Simulation summary

r²SCAN gives InCu₅Gd (Pnma, #62) a compression modulus of 114 GPa.